Simulation summary

Formula & System & Theory & Remark & Isotropic ⁶⁹Ga hyperfine coupling [MHz] & Principal ⁶⁹Ga hyperfine value (smallest in size) [MHz] & Principal ⁶⁹Ga hyperfine value (middle in size) [MHz] & Principal ⁶⁹Ga hyperfine value (largest in size) [MHz] \\
\hline
low-density amorphous structure of InGaZnO4 at 5.53 grams per cubic centimetre & Ga atom (neighbours O at 1.81, 1.85, 1.85 and 1.93 Å; nearest metal Zn at 2.88 Å; 6.28 Å from the defect) at an O vacancy holding one H (charge 0; as H on metal; the missing O was bonded to 1 In, 1 Ga and 1 Zn; nearest metals Zn at 1.8 Å, In at 2.4 Å, Ga at 2.8 Å, In at 3.2 Å and Zn at 3.4 Å) & HSE06 on r2SCAN geometries & not checked against measurements; a learned potential made the glass; it may ionize in a larger cell; this method's Ga and In couplings were 30 to 70% too small in two measured radicals; the isotropic part lacks core polarization; this form is never the stable one in HSE06 & 57.5 & 55.8 & 56.2 & 60.6 \\
amorphous Ga2O3 & Ga atom (neighbours O at 1.88, 1.91, 1.93 and 2.09 Å; H at 1.69 Å; nearest metal Ga at 2.84 Å; 1.69 Å from the defect) at an O vacancy holding one H (charge 0; as H on metal; the missing O was bonded to 3 Ga; nearest metals Ga at 1.6 Å, Ga at 1.8 Å, Ga at 2.0 Å, Ga at 3.2 Å and Ga at 3.4 Å) & HSE06 on r2SCAN geometries & not checked against measurements; a learned potential made the glass; this method's Ga and In couplings were 30 to 70% too small in two measured radicals; the isotropic part lacks core polarization; this form is never the stable one in HSE06 & 1005 & 969 & 971 & 1074 \\